- Zn₄TeSe₃ in P4̄3m, no. 215: r²SCAN+rVV10 density 5.46 g/cm³, energy above competing phases 20 meV/atom, cohesive energy 2.90 eV/atom
- LiCu₂SbS₄ in I4̄2m, no. 121: r2SCAN density 3.97 g/cm³, energy above competing phases 14 meV/atom, cohesive energy 3.50 eV/atom
- Lu2MgS4 in Fd-3m: r2SCAN density 5.08 g/cm³, energy above competing phases -13 meV/atom, cohesive energy 5.32 eV/atom
- CsHgBrCl₂ in P4/mmm, no. 123: r²SCAN+rVV10 density 5.18 g/cm³, energy above competing phases 16 meV/atom, cohesive energy 2.51 eV/atom, states at Fermi level 0.07 per eV per atom
- BaAg₂Te₂ in Pnma, no. 62: r²SCAN+rVV10 density 6.81 g/cm³, energy above competing phases -23 meV/atom, cohesive energy 3.63 eV/atom
- Sr₂Co₄GaSi₃ in P4mm, no. 99: r2SCAN density 5.57 g/cm³, energy above competing phases 50 meV/atom, cohesive energy 4.32 eV/atom, states at Fermi level 0.37 per eV per atom
- Sc₃AuN in Imma, no. 74: r2SCAN density 6.82 g/cm³, energy above competing phases -31 meV/atom, cohesive energy 5.39 eV/atom, states at Fermi level 0.73 per eV per atom
- Sr₂PH in R3̄m, no. 166: r²SCAN+rVV10 density 3.31 g/cm³, energy above competing phases 116 meV/atom, cohesive energy 3.41 eV/atom
- langasite-type Ba₃Ga₃NbSi₂O₁₄: r2SCAN density 5.03 g/cm³, energy above competing phases -14 meV/atom, cohesive energy 5.93 eV/atom
- rock-salt BaPo: r²SCAN+rVV10 density 6.29 g/cm³, energy above competing phases -279 meV/atom, cohesive energy 4.20 eV/atom [lab value: density = 6.3 g/cm³ (halite type)]
- Mg₇CdZn₅₆O₆₄ in Cm, no. 8: r2SCAN density 5.43 g/cm³, energy above competing phases 14 meV/atom, cohesive energy 3.93 eV/atom
- 312 MAX phase Ti₃GeC₂: r2SCAN density 5.42 g/cm³, energy above competing phases -9 meV/atom, cohesive energy 6.48 eV/atom, states at Fermi level 0.33 per eV per atom [lab value: density = 5.6 g/cm³ (312 MAX phase)]
- Heusler LiAg₂In: r2SCAN density 7.90 g/cm³, energy above competing phases -16 meV/atom, cohesive energy 2.64 eV/atom, states at Fermi level 0.27 per eV per atom
- Zr₃Tc₂Tl in P4/mmm, no. 123: r2SCAN density 9.60 g/cm³, energy above competing phases -13 meV/atom, cohesive energy 5.64 eV/atom, states at Fermi level 0.56 per eV per atom
- ScV₂O₆ in P2₁/m, no. 11: r²SCAN+U density 3.59 g/cm³, energy above competing phases 47 meV/atom
- CuAu₈ in I4/mmm, no. 139: r2SCAN density 17.86 g/cm³, energy above competing phases 7 meV/atom, cohesive energy 3.45 eV/atom, states at Fermi level 0.27 per eV per atom
- Y₅Ir₂O₁₂ in C2/m, no. 12: r²SCAN+rVV10 density 6.80 g/cm³, energy above competing phases 13 meV/atom, cohesive energy 6.66 eV/atom
- La₂Ir₂Si in C2/c, no. 15: r2SCAN density 10.55 g/cm³, energy above competing phases 56 meV/atom, cohesive energy 6.28 eV/atom, states at Fermi level 0.59 per eV per atom
- Zr₂Ti₂N₃ in C2/m, no. 12: r2SCAN density 6.17 g/cm³, energy above competing phases -19 meV/atom, cohesive energy 6.78 eV/atom, states at Fermi level 0.47 per eV per atom
- Ba₄Sr₃Zn in Cm, no. 8: r²SCAN+rVV10 density 3.34 g/cm³, cohesive energy 2.07 eV/atom
- SrCa₃Hf₄O₁₂ in Pm, no. 6: r2SCAN density 7.14 g/cm³, energy above competing phases 8 meV/atom, cohesive energy 7.02 eV/atom
- Cu4SiP8 in I41/a: PBEsol density 4.26 g/cm³, energy above competing phases 6 meV/atom
- RuIr₇ in Fm3̄m, no. 225: r2SCAN density 21.31 g/cm³, energy above competing phases 5 meV/atom, cohesive energy 7.02 eV/atom, states at Fermi level 0.82 per eV per atom
- La₂CdBi₄ in P4̄m2, no. 115: r²SCAN+rVV10 density 9.07 g/cm³, energy above competing phases 17 meV/atom, cohesive energy 3.62 eV/atom, states at Fermi level 0.38 per eV per atom
- FeCo₂Al₂ in I4/mmm, no. 139: r2SCAN density 6.13 g/cm³, energy above competing phases 123 meV/atom, cohesive energy 4.58 eV/atom, states at Fermi level 0.16 per eV per atom
- CuIn₂Se₃Br in P1, no. 1: r2SCAN density 5.13 g/cm³, energy above competing phases 57 meV/atom, cohesive energy 3.14 eV/atom
- Mg₂InPN₄ in Pmn2₁, no. 31: r2SCAN density 4.37 g/cm³, energy above competing phases 8 meV/atom, cohesive energy 4.41 eV/atom
- Sr₄CoNbO₈ in Cmmm, no. 65: r2SCAN density 5.58 g/cm³, energy above competing phases -28 meV/atom, cohesive energy 5.79 eV/atom
- SrAuAl4Ge2 in P4/mmm: r2SCAN density 5.33 g/cm³, energy above competing phases 52 meV/atom, cohesive energy 3.86 eV/atom, states at Fermi level 0.18 per eV per atom
- Nd₂Pd₂₁As₆ in Fm3̄m, no. 225: r2SCAN density 10.27 g/cm³, energy above competing phases -12 meV/atom, states at Fermi level 0.27 per eV per atom
- Hf2Co in Fd-3m: r2SCAN density 12.91 g/cm³, cohesive energy 6.01 eV/atom, states at Fermi level 0.802 per eV per atom
- CdSbP in C2, no. 5: r²SCAN+rVV10 density 5.58 g/cm³, energy above competing phases 64 meV/atom, cohesive energy 2.60 eV/atom